We ran MACE-MPA-0 (machine-learned potential) on Mg6ZrO8 (Fm-3m, #225) and found that its E_form is -2.83 eV atom⁻¹. We ran r2SCAN on LaTiNi2Ge2 (P-3m1, #164) and found that its bulk resistivity × MFP, c direction is 17.22 10⁻¹⁶ Ω m². When Y3CuSnS7 (P63, #173) (+3% (0001) biaxial strain) is calculated with PBEsol, the strain energy Es is 7.987 meV atom⁻¹ and the average of the two in-plane principal stresses (tension taken as positive) is 2.174 GPa. We ran optB86b-vdW on Ag2Au4In (Cm, #8) (remark: doubtful: it includes the strain energy of another functional's geometry) and found that its E_form is -0.10 eV atom⁻¹. When Mg3NCl2I (Pm, #6) is calculated with HSE06, the computed Eg (direct) is 3.325 eV. When WC-type WN is calculated with PBEsol, the lowest Γ-point phonon frequency excluding acoustic modes (imaginary reported as negative) is 479.0 1/cm. When Zn2Sn2BiP2As (C2, #5) is calculated with r2SCAN, the isotropic aggregate VS is 2.406 km s⁻¹ and the Debye temperature from elastic constants is 269.4 K. When AlAsO4 (I-4) is calculated with HSE06, the lattice parameter a is 5.152 angstrom, the unit-cell parameter c is 7.601 angstrom, the calculated density is 2.731 g cm⁻³ and the mean nearest-neighbour distance is 1.687 angstrom. As measured, AlAsO4 (trigonal, P3121) has a density of 3.359 g/cm³.